First-principles data

With optB88-vdW, we obtain for Hf$_2$C (P$\bar{3}$m1, #164) a volume of 16.4 Å³/atom.